According to r2SCAN molecular dynamics, one impact of a neutral 25 eV Xe atom on Cl-passivated 2×1 Si(100) surface with each dimer atom capped by a single Cl (θi = 0°, b = 1.91 Å from Si at −1.2 Å and 0.14 Å from Si at −2.5 Å relative to the top, T_slab = 0 K, at max force on the projectile) (remark: one trajectory, not a mean) has a force on the projectile of 11.9 eV/Å, a distance from the projectile to the nearest Si atom of 2.38 Å, a depth of the projectile (below the host's highest atom, negative above it) of 0.22 Å and a kinetic energy of the projectile of 12.72 eV.